DFT results

fluorinated monoclinic HfO2(-111), with 18.3 F per nm², reaction Hf(py)2* + 4 F* → Hf vacancy + HfF4(py)2(g) (py = pyridine) at a top Hf atom (originally bonded to 6 F; already out on the surface, 6.3 Å from its lattice site), in a rebuilt form of the surface, 1.31 nm² cell / HSE06-D3(BJ)//r2SCAN+rVV10 (remark: not checked against measurements; crowded by its periodic images; the surface has many rebuilt forms, and lower ones may exist; the surface is metastable, as it has a lower form) / energy change on desorption of the etch product: 3.94 eV
non-crystalline ZrF4, reaction Zr(CO)* + 4 F* → Zr vacancy + ZrF4(CO)(g) at a top Zr atom (originally bonded to 6 F), cell area 1.39 nm² / r2SCAN+rVV10 (remark: not checked against measurements; one site of one small amorphous model) / energy change on desorption of the etch product: 3.01 eV